Relaxed structures from a DFT study of CH2CHCCH2 adsorbed on Mo(110) precovered with 8.0 O per nm²

They can include metastable forms and reference structures, such as a clean host or a free molecule. Learned potentials proposed many of the starting structures, and made any amorphous part.

A slab (C4H5Mo64O9), relaxed in rev-vdW-DF2 with the first 32 atoms held:
82
Lattice="10.9074 0 0 -3.6358 10.2836 0 0 0 22.5" pbc="T T F"
Mo 0 0 6
Mo 2.727 0 6
Mo 5.454 0 6
Mo 8.181 0 6
Mo -0.909 2.571 6
Mo 1.818 2.571 6
Mo 4.545 2.571 6
Mo 7.272 2.571 6
Mo -1.818 5.142 6
Mo 0.909 5.142 6
Mo 3.636 5.142 6
Mo 6.363 5.142 6
Mo -2.727 7.713 6
Mo 0 7.713 6
Mo 2.727 7.713 6
Mo 5.454 7.713 6
Mo 0.909 1.285 8.226
Mo 3.636 1.285 8.226
Mo 6.363 1.285 8.226
Mo 9.089 1.285 8.226
Mo 0 3.856 8.226
Mo 2.727 3.856 8.226
Mo 5.454 3.856 8.226
Mo 8.181 3.856 8.226
Mo -0.909 6.427 8.226
Mo 1.818 6.427 8.226
Mo 4.545 6.427 8.226
Mo 7.272 6.427 8.226
Mo -1.818 8.998 8.226
Mo 0.909 8.998 8.226
Mo 3.636 8.998 8.226
Mo 6.363 8.998 8.226
Mo 8.165 0.008 10.439
Mo 7.257 2.583 10.422
Mo 0.918 5.15 10.429
Mo 9.074 5.138 10.436
Mo 6.346 5.16 10.443
Mo 2.693 0.038 10.458
Mo 5.441 0.007 10.48
Mo 10.873 0.028 10.472
Mo 1.782 2.603 10.478
Mo 4.525 2.586 10.498
Mo 9.972 2.58 10.486
Mo 3.627 5.151 10.464
Mo -0.011 7.723 10.478
Mo 2.731 7.719 10.505
Mo 5.456 7.721 10.47
Mo 8.159 7.736 10.497
Mo 8.965 1.342 12.626
Mo -0.848 6.502 12.649
Mo 6.323 1.223 12.669
Mo 3.534 1.331 12.67
Mo 5.394 3.789 12.656
Mo 8.016 3.917 12.68
Mo -0.146 3.961 12.676
Mo 2.57 3.985 12.73
Mo 4.576 6.399 12.74
Mo 7.315 6.413 12.711
Mo 1.806 6.465 12.68
Mo 3.583 8.987 12.678
Mo -1.889 9.101 12.652
Mo 0.75 9.113 12.74
Mo 6.179 9.077 12.705
Mo 0.817 1.349 12.791
O 4.997 2.171 13.842
O -2.166 7.462 13.812
O 2.256 2.295 13.889
O 4.114 4.763 13.88
O 0.493 7.434 13.88
O 3.194 7.375 13.859
O 5.979 7.388 13.869
O -3.227 9.946 13.868
O 2.252 9.924 13.883
C 9.528 3.418 14.301
C -0.672 2.116 14.406
H 9.486 1.248 14.616
C 7.527 4.863 14.791
C 8.288 3.647 14.939
H 8.063 5.797 15.007
H 6.53 4.842 15.243
H 0.025 2.01 15.252
H 7.826 2.815 15.489

A slab (C4H5Mo64O9), relaxed in rev-vdW-DF2 with the first 32 atoms held:
82
Lattice="10.9074 0 0 -3.6358 10.2836 0 0 0 22.5" pbc="T T F"
Mo 0 0 6
Mo 2.727 0 6
Mo 5.454 0 6
Mo 8.181 0 6
Mo -0.909 2.571 6
Mo 1.818 2.571 6
Mo 4.545 2.571 6
Mo 7.272 2.571 6
Mo -1.818 5.142 6
Mo 0.909 5.142 6
Mo 3.636 5.142 6
Mo 6.363 5.142 6
Mo -2.727 7.713 6
Mo 0 7.713 6
Mo 2.727 7.713 6
Mo 5.454 7.713 6
Mo 0.909 1.285 8.226
Mo 3.636 1.285 8.226
Mo 6.363 1.285 8.226
Mo 9.089 1.285 8.226
Mo 0 3.856 8.226
Mo 2.727 3.856 8.226
Mo 5.454 3.856 8.226
Mo 8.181 3.856 8.226
Mo -0.909 6.427 8.226
Mo 1.818 6.427 8.226
Mo 4.545 6.427 8.226
Mo 7.272 6.427 8.226
Mo -1.818 8.998 8.226
Mo 0.909 8.998 8.226
Mo 3.636 8.998 8.226
Mo 6.363 8.998 8.226
Mo 4.553 2.577 10.429
Mo 9.979 2.583 10.419
Mo 6.368 5.152 10.428
Mo 5.42 0.02 10.454
Mo 8.161 0.004 10.476
Mo 10.883 0.011 10.469
Mo 1.812 2.584 10.487
Mo 7.278 2.587 10.481
Mo -1.808 5.132 10.468
Mo 0.915 5.136 10.455
Mo 3.637 5.14 10.48
Mo -0.02 7.711 10.488
Mo 2.703 7.736 10.489
Mo 5.434 7.718 10.506
Mo 8.175 7.702 10.463
Mo -0.969 10.275 10.45
Mo 0.832 1.322 12.577
Mo 8.216 3.869 12.58
Mo -0.889 6.511 12.645
Mo 3.53 1.307 12.684
Mo 6.233 1.307 12.651
Mo 0.018 3.885 12.728
Mo 2.789 3.912 12.652
Mo 5.442 3.918 12.693
Mo 1.868 6.435 12.748
Mo 7.304 6.381 12.735
Mo 4.549 6.521 12.662
Mo 6.321 8.996 12.652
Mo 0.867 9.058 12.664
Mo 9.022 1.266 12.758
Mo -1.997 9.037 12.791
Mo 3.502 9.097 12.772
O 0.495 7.437 13.848
O 2.1 0.386 13.88
O 9.582 2.859 13.87
O 6.932 4.713 13.902
O 1.409 4.791 13.889
O -2.215 7.399 13.9
O 3.256 7.386 13.921
O 5.971 7.373 13.868
O 5.033 9.937 13.9
C 4.741 2.071 14.28
C 4.322 3.451 14.574
C 2.215 10.175 14.557
H 1.201 9.706 14.709
H 3.238 3.507 14.834
C 5.809 1.325 14.854
H 2.953 9.613 15.148
H 4.87 4.035 15.334
H 6.514 1.761 15.573

A slab (C4H5Mo64O9), relaxed in rev-vdW-DF2 with the first 32 atoms held:
82
Lattice="10.9074 0 0 -3.6358 10.2836 0 0 0 22.5" pbc="T T F"
Mo 0 0 6
Mo 2.727 0 6
Mo 5.454 0 6
Mo 8.181 0 6
Mo -0.909 2.571 6
Mo 1.818 2.571 6
Mo 4.545 2.571 6
Mo 7.272 2.571 6
Mo -1.818 5.142 6
Mo 0.909 5.142 6
Mo 3.636 5.142 6
Mo 6.363 5.142 6
Mo -2.727 7.713 6
Mo 0 7.713 6
Mo 2.727 7.713 6
Mo 5.454 7.713 6
Mo 0.909 1.285 8.226
Mo 3.636 1.285 8.226
Mo 6.363 1.285 8.226
Mo 9.089 1.285 8.226
Mo 0 3.856 8.226
Mo 2.727 3.856 8.226
Mo 5.454 3.856 8.226
Mo 8.181 3.856 8.226
Mo -0.909 6.427 8.226
Mo 1.818 6.427 8.226
Mo 4.545 6.427 8.226
Mo 7.272 6.427 8.226
Mo -1.818 8.998 8.226
Mo 0.909 8.998 8.226
Mo 3.636 8.998 8.226
Mo 6.363 8.998 8.226
Mo 1.796 2.593 10.449
Mo 4.534 2.577 10.431
Mo 6.375 5.155 10.433
Mo -0.941 10.28 10.407
Mo 5.424 0.007 10.467
Mo 8.136 0.037 10.491
Mo 10.883 0.024 10.496
Mo 7.241 2.596 10.46
Mo 9.975 2.587 10.481
Mo 0.895 5.15 10.476
Mo 3.626 5.142 10.484
Mo 9.073 5.146 10.498
Mo 0 7.703 10.466
Mo 2.692 7.747 10.47
Mo 5.419 7.74 10.469
Mo 8.169 7.725 10.476
Mo 3.516 1.3 12.58
Mo 4.509 6.532 12.564
Mo 0.868 1.252 12.686
Mo 6.229 1.334 12.678
Mo 2.754 3.898 12.65
Mo 5.401 3.941 12.699
Mo 8.129 3.941 12.674
Mo 1.807 6.418 12.738
Mo -0.955 6.468 12.722
Mo 7.159 6.529 12.726
Mo -1.902 8.992 12.658
Mo 0.766 9.056 12.686
Mo 6.272 9.065 12.661
Mo 8.921 1.431 12.753
Mo 0.008 3.838 12.755
Mo 3.569 9.099 12.78
O -3.202 9.918 13.849
O -0.463 2.196 13.887
O -1.369 4.79 13.873
O 1.442 4.763 13.902
O 6.788 4.897 13.9
O -2.314 7.417 13.887
O 0.474 7.397 13.876
O 3.286 7.365 13.874
O 5.021 9.998 13.9
C 4.66 2.017 14.272
C 2.167 10.14 14.517
C 4.271 3.405 14.563
H 1.154 9.662 14.677
H 3.18 3.482 14.791
C 5.724 1.282 14.858
H 2.905 9.582 15.114
H 4.797 3.956 15.361
H 6.396 1.709 15.612

A slab (C4H5Mo64O9), relaxed in rev-vdW-DF2 with the first 32 atoms held:
82
Lattice="10.9074 0 0 -3.6358 10.2836 0 0 0 22.5" pbc="T T F"
Mo 0 0 6
Mo 2.727 0 6
Mo 5.454 0 6
Mo 8.181 0 6
Mo -0.909 2.571 6
Mo 1.818 2.571 6
Mo 4.545 2.571 6
Mo 7.272 2.571 6
Mo -1.818 5.142 6
Mo 0.909 5.142 6
Mo 3.636 5.142 6
Mo 6.363 5.142 6
Mo -2.727 7.713 6
Mo 0 7.713 6
Mo 2.727 7.713 6
Mo 5.454 7.713 6
Mo 0.909 1.285 8.226
Mo 3.636 1.285 8.226
Mo 6.363 1.285 8.226
Mo 9.089 1.285 8.226
Mo 0 3.856 8.226
Mo 2.727 3.856 8.226
Mo 5.454 3.856 8.226
Mo 8.181 3.856 8.226
Mo -0.909 6.427 8.226
Mo 1.818 6.427 8.226
Mo 4.545 6.427 8.226
Mo 7.272 6.427 8.226
Mo -1.818 8.998 8.226
Mo 0.909 8.998 8.226
Mo 3.636 8.998 8.226
Mo 6.363 8.998 8.226
Mo 2.69 0.008 10.426
Mo 4.56 2.575 10.431
Mo 7.253 2.608 10.45
Mo 6.363 5.157 10.415
Mo 5.429 0.02 10.459
Mo 8.171 0.007 10.46
Mo 1.819 2.573 10.491
Mo 9.993 2.568 10.458
Mo -1.804 5.136 10.466
Mo 0.922 5.124 10.466
Mo 3.635 5.13 10.474
Mo -0.009 7.707 10.484
Mo 2.711 7.731 10.495
Mo 5.444 7.707 10.491
Mo 8.166 7.713 10.472
Mo 7.249 10.276 10.506
Mo 2.8 3.876 12.644
Mo 8.175 3.906 12.57
Mo -0.875 6.496 12.646
Mo 4.564 6.498 12.648
Mo 3.56 1.244 12.682
Mo 0.865 1.278 12.667
Mo 6.313 1.267 12.659
Mo 8.99 1.353 12.68
Mo 5.44 3.917 12.675
Mo 7.295 6.424 12.712
Mo -1.856 8.988 12.704
Mo 0.832 9.014 12.665
Mo 3.57 9.079 12.68
Mo 0.012 3.839 12.792
Mo 1.891 6.38 12.758
Mo 6.255 9.071 12.816
O 2.159 0.308 13.891
O 10.32 0.413 13.881
O 9.451 2.99 13.86
O 1.415 4.737 13.896
O 6.925 4.756 13.889
O -2.199 7.396 13.882
O 0.535 7.365 13.865
O 3.275 7.42 13.866
O 5.946 7.42 13.881
C 4.782 1.999 14.276
C 2.342 10.135 14.518
C 4.345 3.375 14.56
H 1.363 9.609 14.705
C 5.868 1.284 14.844
H 3.257 3.42 14.813
H 3.126 9.609 15.089
H 4.879 3.962 15.328
H 6.559 1.736 15.566

A slab (Mo64O9), relaxed in rev-vdW-DF2 with the first 32 atoms held:
73
Lattice="10.9074 0 0 -3.6358 10.2836 0 0 0 22.5" pbc="T T F"
Mo 0 0 6
Mo 2.727 0 6
Mo 5.454 0 6
Mo 8.181 0 6
Mo -0.909 2.571 6
Mo 1.818 2.571 6
Mo 4.545 2.571 6
Mo 7.272 2.571 6
Mo -1.818 5.142 6
Mo 0.909 5.142 6
Mo 3.636 5.142 6
Mo 6.363 5.142 6
Mo -2.727 7.713 6
Mo 0 7.713 6
Mo 2.727 7.713 6
Mo 5.454 7.713 6
Mo 0.909 1.285 8.226
Mo 3.636 1.285 8.226
Mo 6.363 1.285 8.226
Mo 9.089 1.285 8.226
Mo 0 3.856 8.226
Mo 2.727 3.856 8.226
Mo 5.454 3.856 8.226
Mo 8.181 3.856 8.226
Mo -0.909 6.427 8.226
Mo 1.818 6.427 8.226
Mo 4.545 6.427 8.226
Mo 7.272 6.427 8.226
Mo -1.818 8.998 8.226
Mo 0.909 8.998 8.226
Mo 3.636 8.998 8.226
Mo 6.363 8.998 8.226
Mo 8.169 0.016 10.444
Mo 7.263 2.59 10.425
Mo 0.89 5.147 10.444
Mo 9.068 5.144 10.425
Mo 6.339 5.159 10.44
Mo 2.682 0.032 10.473
Mo 5.434 0.016 10.491
Mo 10.883 0.008 10.459
Mo -0.904 2.568 10.482
Mo 1.803 2.591 10.459
Mo 4.532 2.59 10.515
Mo 3.63 5.15 10.466
Mo -0.022 7.726 10.491
Mo 2.72 7.718 10.499
Mo 5.444 7.715 10.466
Mo 8.158 7.719 10.515
Mo 8.97 1.339 12.573
Mo 8.132 3.891 12.565
Mo -0.091 3.952 12.573
Mo 6.331 1.222 12.688
Mo 3.523 1.333 12.687
Mo 5.491 3.811 12.703
Mo 2.589 4.024 12.702
Mo 7.327 6.407 12.703
Mo -0.86 6.479 12.688
Mo 1.816 6.485 12.68
Mo 3.581 8.981 12.679
Mo -1.901 9.088 12.686
Mo 0.728 9.126 12.74
Mo 6.159 9.072 12.702
Mo 0.84 1.334 12.772
Mo 4.594 6.393 12.752
O 4.976 2.174 13.832
O -2.209 7.439 13.832
O 2.178 2.342 13.867
O 4.13 4.744 13.867
O 0.484 7.43 13.879
O 3.209 7.372 13.872
O 5.994 7.379 13.867
O 2.245 9.922 13.879
O -3.3 10.02 13.867
